First-principles data

| Compound | Space group | Method | Remark | Highest phonon wavenumber at q = 0 (without LO–TO splitting) [1/cm] |
|---|---|---|---|---|
| Y-Pt-Zn compound Y₆PtZn₅ | Cmmm, no. 65 | DFT-PBEsol | without LO-TO splitting | 183 |
| Sc₃AsTe₂ | C2/c, no. 15 | PET-OMAD-S (machine-learned potential) | without LO-TO splitting | 251 |